First-principles data

PBEsol on r²SCAN+rVV10 geometries gives a polar o-phase (Pca21) Hf0.5Zr0.5O2 (111) layer between two grounded Ir (111) contacts (6 cation planes thick, ordered alloy, fcc Ir strained to fit the film, abrupt single-domain model, polarization counted from cubic fluorite, with 1/2 O added and 1/2 H added for each outermost cation at its top interface, polarized away from the top interface) (remark: not checked against measurements; includes any change in the interface's reconstruction) an interface hydroxylation energy per OH relative to the stoichiometric interface, from O2 and H2 at 0 K, uncorrected of -2.28 eV per OH added.